Calculated properties

- SnSi4 (R3m), +2.4% biaxial strain in the (0001) plane: HSE calculated lowest direct band-gap energy E_dir 0.680 eV
- PbGa2ZrO6 (R32): GGA-PBE calculated lowest direct band-gap energy E_dir 2.677 eV
- Sr3HfTiO7 (I4mm), ε_biax = -2% in the (110) plane: r²SCAN calculated lowest direct band-gap energy E_dir 2.590 eV
- YSc2InN4 (Pmm2), ε_biax = +2% in the (001) plane, all other strains zero: HSE calculated lowest direct band-gap energy E_dir 1.829 eV